Formula & Space group & Functional & Result \\
\hline
TaNbO2Br4I2 & Cm & SevenNet-l3i5+D3(BJ) (machine-learned potential) & modulus of rigidity (Hill average) 9.65 GPa; VRH Young's modulus 25.33 GPa; ω$_{max}$(Γ) of the simulation cell 376.1 cm^-1; ν (Hill average) 0.313 \\
LiScCl$_4$ (lithium scandium chloride) & P2/m, monoclinic & PET-OMAD-S+D3(BJ) (machine-learned potential) & modulus of rigidity (Hill average) 12.71 GPa; VRH Young's modulus 32.00 GPa; ν (Hill average) 0.259 \\
BaLi$_2$AlS$_4$ (barium lithium aluminum sulfide) & I222, orthorhombic & PET-OMAD-S (machine-learned potential) & modulus of rigidity (Hill average) 12.59 GPa; VRH Young's modulus 34.35 GPa; ν (Hill average) 0.364; polycrystalline longitudinal elastic wave velocity v$_l$ 4.482 km/s; transverse sound velocity v$_t$ of the polycrystalline aggregate 2.073 km/s; Debye characteristic temperature from elastic data 249.2 K \\
Ti-Pt-In compound Ti$_6$PtIn & Pm$\bar{3}$, cubic & PET-MAD-S 1.6 (machine-learned potential) & modulus of rigidity (Hill average) 52.52 GPa; VRH Young's modulus 138.3 GPa; C11 215.0 GPa; C12 81.20 GPa; C44 44.65 GPa; ν (Hill average) 0.317 \\